First-principles data

According to r2SCAN+rVV10, a NdZn(110) [Pm3̄m]/WC(101̄0) [P6̄m2] junction has an interface separation energy of 3.46 J/m2, a minimum interfacial distance of 2.04 Å and a contact potential difference Φ(film) − Φ(substrate) of -2.16 eV. According to r2SCAN+rVV10, a Co₂B(110) [I4/mcm]/Sb₂TeSe₂(0001) [R3m] junction (remark: this method failed a lab check: work of separation) has an interface separation energy of 1.88 J/m2. According to r2SCAN+rVV10, a Zr₂Si(211) [I4/mcm]/ZrGeTe₄(010) [Cmc2₁] junction (remark: this method failed a lab check: work of separation) has an interface separation energy of 1.53 J/m2. At the r2SCAN+rVV10 level, a NbSe₃(001) [P2₁/m]/Al₂TiO₅(010) [Cmcm] junction (remark: this method failed a lab check: work of separation) shows an interface separation energy of 0.597 J/m2.